At the optB88-vdW//rev-vdW-DF2 level, CH2CNC(ads) → CHCNC(ads) + H(ads) on the Ru(10-15) surface (remark: not checked against measurements) shows a reaction energy with each species adsorbed separately of 0.05 eV.